orthorhombic Au4S3Tl2 [Pmmn, #59], neutral Tl vacancy (V_Tl), 36-atom cell, from the pure elements; r²SCAN+rVV10; formation energy E_f 1.8 eV
PbSn3Se4 [Pm]; SOGGA; electron band mass 0.20 m_e
monoclinic ordered Co3Si1.5Ge0.5 [Cm, #8]; r²SCAN; E_f -0.2 eV atom⁻¹
MgV6P4 [P-6m2], C substituting for P (6-fold site), 1 in 12; BEEF-vdW; D(E) averaged from about 0.4 eV below to about 0.4 eV above E_F 0.824 states/eV per atom
tetragonal Ag2BBaSe4 [I-42m, #121], (100) face, 6.8 Å film; DFT-LDA; D(E) averaged from about 0.2 eV below to about 0.2 eV above E_F 0.506 states/eV per atom
orthorhombic MgPt4ScSi2 [Amm2, #38], neutral Si vacancy (V_Si) (6-fold site), 24-atom cell; GGA-PBEsol; D(E) averaged from about 0.4 eV below to about 0.4 eV above E_F 0.390 states/eV per atom
MnFe2PdNi2 [P4/mmm], (110) surface, 7.4 Å film; r²SCAN+rVV10; surface energy σ 2.3 J m-2
V3Rh5 [Amm2], neutral V-on-Rh antisite (site 3 of 3), 32-atom cell; r²SCAN-L; D(E) averaged from about 0.4 eV below to about 0.4 eV above E_F 1.083 states/eV per atom